Simulation summary

At the Boltzmann equation in the hybrid HSE06 level, Ag2ZnSiTe4 (I-4) (temperature: 300) shows a direction-averaged lattice thermal conductivity κ_lat at room temperature from the HSE06 phonon BTE of 1.39 W/(m K), a HSE06 Boltzmann-transport lattice thermal conductivity κl along the poorest-conducting direction at room temperature of 1.39 W/(m K), a κL,max/κL,min at room temperature (HSE06, BTE) of 1.01, a HSE06 mean relative line width of the phonon modes at room temperature from the Peierls-Boltzmann equation of 3.50 % and an off-diagonal fraction κOD/κL at room temperature from phonon Boltzmann transport at the HSE06 level of 6.00 %.